DFT results

With HSE06+D3, we obtain for Lu2Sc5Cr3N10 (C2) a ΔEf of -1.8 eV per atom.

Calculations on MnLi2KF6 (P-3) with r²SCAN+U yield a ΔEf of -3.0 eV per atom.

Calculations on Cr3CsTe3 (P63/m) with r²SCAN+rVV10 yield a ΔEf of -0.6 eV per atom.

Calculations on FeZrH3 (Cmcm) with DFT-PBEsol yield a ΔEf of -0.5 eV per atom.

Calculations on ZrLiCsSe3 (Cmcm) (nonmagnetic calculation) with DFT-r2SCAN yield a ΔEf of -1.6 eV per atom.

With DFT-r2SCAN, we obtain for La2SiN3H (Immm) a ΔEf of -1.2 eV per atom.

Calculations on Be3Re2Si (P63/mmc) with DFT-r2SCAN yield a ΔEf of -0.3 eV per atom.

Calculations on Rb2CrO3 (C2/c) with DFT-HSE06 yield a ΔEf of -1.8 eV per atom.

Calculations on NaScF4 (C2/c) with DFT-r2SCAN yield a ΔEf of -3.8 eV per atom.

Calculations on GeSbH4Cl3 (P1) with r²SCAN+D4 yield a ΔEf of -0.4 eV per atom.

With DFT-r2SCAN, we obtain for Ta3CN (P63mc) a ΔEf of -0.8 eV per atom.

Calculations on AuNa2Sb (Cmcm) with DFT-HSE06 yield a ΔEf of -0.5 eV per atom.